Computed values

At the B3LYP level, tetragonal BiOCl (remark: it relaxed far from the starting structure; the highest of several in any direction) shows a zone-center LO phonon frequency of 537 cm^-1.
At the HSE06+D3 level, rhombohedral Sc₃CrO₆ (R3̄) (remark: the highest of several in any direction) shows a zone-center LO phonon frequency of 770 cm^-1.
At the revPBE+D3 level, tetragonal ZnMn₂O₄ (I4₁/amd) (remark: the highest of several in any direction) shows a zone-center LO phonon frequency of 669 cm^-1.
At the HSE06+D3 level, anosovite-type Ta₃N₅ (remark: the highest of several in any direction) shows a zone-center LO phonon frequency of 1005 cm^-1.
At the r²SCAN0 level, corundum-type Mg₄Ta₂O₉ (P3̄c1) (remark: the highest of several in any direction) shows a zone-center LO phonon frequency of 838 cm^-1.
At the PBE level, RbFeMo2O8 (P-3m1) (remark: the highest of several in any direction) shows a zone-center LO phonon frequency of 933 cm^-1.
At the RPBE level, chalcopyrite CuGaS2 (I-42d) (remark: the highest of several in any direction) shows a zone-center LO phonon frequency of 354 cm^-1.
At the PBE+D3 level, trigonal Rb₂ZrF₆ (P3̄m1) (remark: the highest of several in any direction) shows a zone-center LO phonon frequency of 562 cm^-1.
At the r2SCAN level, calomel (HgCl) (remark: the highest of several in any direction) shows a zone-center LO phonon frequency of 282 cm^-1.
According to HSE06+D3, pyrochlore La₂Hf₂O₇ (remark: the highest of several) has a zone-center LO phonon frequency of 672 cm^-1.
According to r²SCAN+D4, double perovskite Cs₂NaFeCl₆ (remark: the highest of several; with HSE06's ε∞) has a zone-center LO phonon frequency of 298 cm^-1.
According to PBE, 3R-CuInO₂ (remark: the highest of several in any direction) has a zone-center LO phonon frequency of 665 cm^-1.
According to revPBE, NdGaO3 (Pnma) (remark: the highest of several in any direction) has a zone-center LO phonon frequency of 583 cm^-1.
According to r²SCAN+rVV10, perovskite KMgF₃ (Pm3̄m) (remark: the highest of several) has a zone-center LO phonon frequency of 580 cm^-1.
According to r2SCAN, scheelite-type BaWO₄ (remark: the highest of several in any direction) has a zone-center LO phonon frequency of 910 cm^-1.
According to r²SCANh, Cs2AgBiBr6 (Fm-3m) (remark: the highest of several) has a zone-center LO phonon frequency of 176 cm^-1.